Computed values

compound	case	method	remark	result
Ir(111) with its terrace covered by 3.9 Cl per nm²	etch step *IrCl2 + *Cl → IrCl3(g) (the Ir is an adatom, and takes Cl from the terrace), 1.02 nm² slab cell	RPBE//r²SCAN+rVV10	not checked against measurements; the open-shell product is less sure	reaction energy (to the separated products) 2.41 eV; desorption energy of the gaseous product 2.62 eV
clean (0001) surface of ruthenium	reaction PhCOOH → C7H5O2* + H* (by O-H scission; PhCOOH = benzoic acid), in-plane cell area 1.01 nm²	r²SCAN+rVV10	-	O-H distance at the transition state (a bond that the reaction breaks) 1.31 Å; lower bound on the transition state's imaginary frequency 1391 cm-1; zero-point correction to the transition-state energy (relative to the separated reactants) -0.30 eV
reaction Cu(iPr-amd)* → Cu(CH3CH(CH2)NC(CH3)NCH(CH3)CH3)* + H* on Al-terminated θ-CuAl2(001)	iPr-amd: N,N'-diisopropylacetamidinate	optB88-vdW//rev-vdW-DF2	the same calculation in rev-vdW-DF2 missed its lab check	activation barrier from the adsorbed reactant 1.51 eV; energy of the transition state relative to the gas-phase reactant -2.92 eV
pristine β-Si3N4(0001)	Si atom (bonded to 4 H) of intact adsorbed SiH4, surface concentration Γ = 0.67 nm⁻²	PBEsol ΔSCF on r²SCAN+rVV10 geometries	its lab check passed, but had no case like this; the surface is metastable, as it has a lower form; at best metastable, as a reacted form is lower	core-level Si 2p3/2 binding energy (from the vacuum level of the adsorbate-free surface, calibrated to one measured line) 106.60 eV; core-level Si 2p3/2 binding-energy shift (relative to the substrate's own line) -0.12 eV